DFT results

| formula | symmetry | system | method | remark | result |
|---|---|---|---|---|---|
| SnGeSi4 | C2221 | - | DFT-PBE | doubtful: it includes the strain energy of another functional's geometry | formation energy from the elements 0.09 eV per atom |
| disodium metasilicate | Cmc2_1, orthorhombic | -1.2% (010) biaxial strain | revPBE | doubtful | directional harmonic mean hole mass ⟨1/mh*⟩⁻¹ 3.293 m_0 |
| C14 Laves phase NbFe2 | P6_3/mmc, hexagonal | (0001) biaxial strain, ε∥ = +2%, ε⊥ = 0 | MEAM (force field) | - | energy relative to the unstrained structure 13.69 meV per atom; mean in-plane stress σ∥ (positive = tensile) 7.639 GPa |
| CaAl2Si2 | P-3m1 | - | DFT-PBE | - | N(E) within ~0.2 eV of EF 0.130 states/eV per atom |
| PbGeMoO6 | P312 | - | DFT-PBE | - | formation energy from the elements -1.65 eV per atom |
| Sc3InN4 | C2/m, monoclinic | (001) biaxial strain, ε∥ = +2%, ε⊥ = 0 | DFT-PBEsol | - | calculated minimum direct energy gap 1.387 eV |
| ScInGaAlO6 | R3 | +1.5% biaxial strain in the (0001) plane | DFT-PBEsol | - | average volume per atom 10.8 Å³/atom |
| Sr2CdAlBi4 | I-4m2, tetragonal | -1.5% (001) biaxial strain | CHGNet 0.3.0 (machine-learned potential) | doubtful: it relaxed to a cell whose proportions differ from the given one's by over 8% | energy relative to the unstrained structure 1.778 meV per atom; mean in-plane stress σ∥ (positive = tensile) -0.663 GPa |